First-principles data

Al at the coincidence interface of Rh(111) with β-Si3N4(0001), most stable site, one solute atom per 1.56 nm², matched at 25:3 surface cells, rotated by 30°, Si3N4 strained by 2% and 2% / r²SCAN (remark: an idealized interface, with no sites tried inside the Si3N4) / shortest Al-Rh distance from the solute 2.66 Å / Bader charge of the Al solute 2.14 e / Hirshfeld magnetic moment of the Al solute 0.00 μB / Voronoi volume of the Al solute 13.6 Å³